{"formula": "zinc-blende boron nitride", "case": "defect pair of a missing nitrogen atom and carbon at the nitrogen position, charge +1, spin 1/2, about Cs symmetry, nucleus: B with 3 N at 1.50 Å, with the most spin", "xc": "DD-PBE0 on HSE06 geometries", "a_iso(¹¹B) [MHz]": 24.7, "b(¹¹B) (A∥ = a + 2b) [MHz]": 13.3, "¹¹B quadrupolar coupling constant C_Q [MHz]": 3.24, "integrated spin magnetization in the atom's Voronoi volume [electrons]": 0.232}